First-principles data

With optB88-vdW//rev-vdW-DF2, we obtain for the reaction Si2H6* + Cl* → SiH3SiH2* + HCl* on Si-terminated C49-TiSi2(021) (axes a < c < b) (remark: not checked against measurements) an energy of reaction with all species adsorbed separately of 0.60 eV.

With harmonic transition-state theory on rev-vdW-DF2, we obtain for the reaction AlH(CH3)2* + RuCl4* → AlH(CH3)2Cl* + RuCl3* on the Al-terminated RuAl(100) surface (remark: this method missed its lab check on barriers; a bond is so stretched that an adsorbate may be little more than its pieces) a lg(k_rev/s⁻¹) at 300 °C, site-normalised, unit coverages of 4.8.

With ωB97M-V//ωB97X-D3(BJ), we obtain for the gas-phase dissociation Sc(SiMe3)Cl2 → Sc(SiMe3)Cl + Cl (remark: not checked against measurements) a bond dissociation energy (BDE) at 0 K of 5.18 eV.

With r2SCAN, we obtain for two H at a single O vacancy site in amorphous In Ga Zn oxide with In, Ga and Zn in the atomic ratio 10:1:1 (remark: a learned potential made the glass; not checked against measurements; in r2SCAN it would probably ionise first at some sites) a standard deviation of the minimum single-jump activation energy across sites (H hopping among metals, charge 0) of 0.28 eV.